Calculated properties

MoTe2, sheet, two layers, turned 180°, Te over Mo by DFT-LDA → electron affinity 4.12 eV
InGaS2, sheet, two layers, parallel, S over In by PBE+D3(BJ) (remark: doubtful) → electron affinity 4.93 eV
SnS2, sheet by PBE+D3(BJ) → electron affinity 5.17 eV
tin zinc telluride SnZnTe$_2$, ultrathin sheet, two layers, turned 180°, Te over Te by PBEsol+D3(BJ) (remark: doubtful) → electron affinity 5.32 eV
SnSb$_2$Te$_4$, ultrathin sheet, two layers, turned 180°, Te over Te by DFT (PBE) → electron affinity 4.25 eV
GaInSSe, ultrathin sheet, two layers, turned 180°, S over Ga by vdW-DF2 (remark: doubtful) → electron affinity 4.39 eV
Sb$_2$SeTe$_2$, ultrathin sheet, two layers, turned 180°, Te over Sb by PBE+D3 (remark: doubtful) → electron affinity 4.88 eV
molybdenum sulfide MoS$_2$, ultrathin sheet, two layers, parallel, S over S by r2SCAN+rVV10 → electron affinity 4.23 eV
Ga$_2$SeS, ultrathin sheet, two layers, parallel, S over Se by PBEsol+D3 (remark: doubtful) → electron affinity 3.49 eV
GeC, sheet, two layers, turned 180°, C over Ge by rev-vdW-DF2 → electron affinity 3.25 eV
tungsten telluride WTe$_2$, ultrathin sheet by DFT (PBEsol) → electron affinity 3.66 eV
tungsten sulfide WS$_2$, ultrathin sheet, two layers, turned 180°, S over a hollow by HSE06 hybrid DFT → electron affinity 3.83 eV
Bi2SeTe2, sheet, two layers, turned 180°, Te over Te by vdW-DF-cx → electron affinity 4.50 eV
HfSTe, ultrathin sheet, two layers, parallel, S over Hf by DFT (PBE) (remark: doubtful) → electron affinity 4.68 eV
MoSeTe, sheet, two layers, parallel, Se over Te by DFT-LDA (remark: doubtful) → electron affinity 3.69 eV
GaInSeTe, ultrathin sheet, two layers, turned 180°, Te over a hollow by HSEsol (remark: doubtful) → electron affinity 4.46 eV
ScInSTe$_2$, ultrathin sheet, two layers, parallel, S over In by HSEsol (remark: doubtful) → electron affinity 4.62 eV
BiSbSe$_2$Te, ultrathin sheet by PBE+D3(BJ) → electron affinity 4.66 eV
indium gallium selenide InGaSe$_2$, ultrathin sheet, two layers, turned 180°, Se over a hollow by HSEsol (remark: doubtful) → electron affinity 4.49 eV
platinum selenide PtSe$_2$, ultrathin sheet, two layers, turned 180°, Se over Se by HSE06 hybrid DFT → electron affinity 4.40 eV
Bi2Te3, sheet by r2SCAN+D3(BJ) → electron affinity 4.21 eV
BiSnSbTe$_4$, ultrathin sheet, two layers, turned 180°, Te over Bi by rVV10 (remark: doubtful) → electron affinity 4.63 eV
PtSSe, sheet, two layers, turned 180°, Se over Pt by DFT-LDA (remark: doubtful) → electron affinity 5.62 eV
BiAsSe$_2$Te, ultrathin sheet, two layers, parallel, Te over Se by HSEsol (remark: doubtful) → electron affinity 5.35 eV
gallium selenide GaSe, ultrathin sheet, two layers, turned 180°, Se over Se by PBE+D3(BJ) → electron affinity 3.92 eV
indium selenide InSe, ultrathin sheet, two layers, turned 180°, Se over a hollow by PBE+D3(BJ) → electron affinity 4.57 eV
BiSbSe3, sheet, two layers, turned 180°, Se over Sb by r2SCAN+D3(BJ) (remark: doubtful) → electron affinity 4.89 eV
GaS, sheet, two layers, parallel, S over S by PBE+D4 → electron affinity 3.81 eV
In$_2$SeS, ultrathin sheet, two layers, turned 180°, Se over S by PBE+D3(BJ) (remark: doubtful) → electron affinity 4.85 eV
PbCl2, sheet, two layers, parallel, Cl over Pb by r2SCAN meta-GGA → electron affinity 4.13 eV
cadmium chloride CdCl$_2$, ultrathin sheet, two layers, parallel, Cl over Cl by DFT-LDA → electron affinity 4.27 eV
indium gallium telluride InGaTe$_2$, ultrathin sheet by PBE+D3(BJ) (remark: doubtful) → electron affinity 4.01 eV